| Formula | Space group | Method | Heat of formation [eV per atom] | measured |
|---|---|---|---|---|
| In1 La3 O6 | Cmc2₁, No. 36 | DFT (r2SCAN) | -3.2 | - |
| Cl8 Fe2 Mn1 | C2/m, No. 12 | r²SCAN+U+rVV10 | -1.2 | - |
| FeNi2B | Pnma | DFT (r2SCAN) | -0.2 | - |
| anti-bixbyite Mg₃P₂ | - | r²SCAN+rVV10 | -0.8 | formation enthalpy -464.6 kJ/mol (298 K, relative to white phosphorus) |
| Rh2 Sc7 Se2 | Imm2, No. 44 | DFT (r2SCAN) | -1.1 | - |
| Ba4 Ce2 In2 O11 | Pm, No. 6 | DFT (r2SCAN) | -2.9 | - |
| O3 Sr1 Zn2 | Immm, No. 71 | hybrid DFT (HSE06) | -1.9 | - |
| elpasolite K₂NaScF₆ | - | r²SCAN+rVV10 | -3.6 | - |